DFT results

PET-OMat-S (machine-learned potential) gives α-SnS ((001) biaxial strain, ε = -0.75%) an E_strain of 0.225 meV atom⁻¹ and a half-trace of the in-plane stress tensor (compression negative) of -0.181 GPa.

DFT-LDA predicts that zinc-blende CdTe (F-43m) (-1% biaxial strain in the (110) plane) has an E_strain of 1.484 meV atom⁻¹ and a half-trace of the in-plane stress tensor (compression negative) of -0.708 GPa.

SevenNet-l3i5 (machine-learned potential) gives Ta2GaC MAX phase (No. 194) ((0001) biaxial strain, ε = +2.4%) an E_strain of 10.77 meV atom⁻¹ and a half-trace of the in-plane stress tensor (compression negative) of 4.791 GPa.

r2SCAN meta-GGA gives Ag2ZnSiSSe3 (No. 8) ((100) biaxial strain, ε = -0.8%) an E_strain of 0.890 meV atom⁻¹ and a half-trace of the in-plane stress tensor (compression negative) of -0.761 GPa.

r2SCAN meta-GGA gives Al5As2P3 (R3m) (-1.5% biaxial strain in the (0001) plane) an E_strain of 5.875 meV atom⁻¹ and a half-trace of the in-plane stress tensor (compression negative) of -2.984 GPa.

r2SCAN meta-GGA gives BeHg2Zn2Se5 (I-4m2) (+2.4% uniaxial strain along [100], other dimensions held) an E_strain of 4.072 meV atom⁻¹ and a uniaxial tensile stress (negative in compression) of 2.222 GPa.

rVV10 gives Sn3TeSe5 (No. 146) ((0001) biaxial strain, ε = -0.75%) an E_strain of 0.839 meV atom⁻¹ and a half-trace of the in-plane stress tensor (compression negative) of -0.656 GPa.

r2SCAN meta-GGA predicts that Mg2CdSe2Te (No. 36) (uniaxially strained by -1% along [100]) has an E_strain of 0.400 meV atom⁻¹ and a uniaxial tensile stress (negative in compression) of -0.442 GPa.

DFT (PBEsol) predicts that RbSc2Cl7 (No. 65) ((001) plane strained biaxially by +3%, remaining dimensions unchanged) has an E_strain of 13.74 meV atom⁻¹ and a half-trace of the in-plane stress tensor (compression negative) of 2.644 GPa.

DFT-LDA gives half-Heusler TiCoSb (No. 216) ((001) biaxial strain, ε = +1.6%) an E_strain of 7.533 meV atom⁻¹ and a half-trace of the in-plane stress tensor (compression negative) of 5.087 GPa.

PET-OMat-S (machine-learned potential) gives Cd2MnS3 (No. 186) ((11-20) biaxial strain, ε = +3%) (remark: not the ground state) an E_strain of 11.00 meV atom⁻¹ and a half-trace of the in-plane stress tensor (compression negative) of 2.410 GPa.

DFT (PBEsol) predicts that SiO2 (C2221) (+3% uniaxial strain along [001]) has an E_strain of 1.561 meV atom⁻¹ and a uniaxial tensile stress (negative in compression) of 1.098 GPa.